{"compound": "La-substituted wurtzite AlN (8.33% cation-site substitution)", "system": "film orientation (0001), -2% biaxial strain, single quasi-random Al44La4N48 supercell, mono-domain", "method": "DFT (PBEsol)", "remark": "not checked against measurements", "elastic tensor component C11 [GPa]": 337, "elastic tensor component C12 [GPa]": 157, "elastic tensor component C13 [GPa]": 114, "elastic tensor component C33 [GPa]": 351, "elastic tensor component C44 [GPa]": 81}
{"compound": "low-density amorphous structure of InGaZnO4 at 5.24 grams per cubic centimetre", "system": "In atom (bonded to 5 O; 3.75 Å from the defect) at an O vacancy (charge 0; the missing O was bonded to 2 Ga and 1 Zn; nearest metals Zn at 1.4 Å, Ga at 1.7 Å, Ga at 2.8 Å, Ga at 3.6 Å and In at 3.7 Å)", "method": "LAK on r2SCAN geometries", "remark": "such values missed their lab check, which had only other elements; a learned potential made the glass", "C_Q (e²qQ/h) of ¹¹⁵In [MHz]": 219}